{"formula": "tetragonal K2NiO2 (110)", "sg": "#139", "case": "11.1 Å thin film", "xc": "PBEsol+U", "largest atomic spin magnetic moment [μ_B]": 1.470}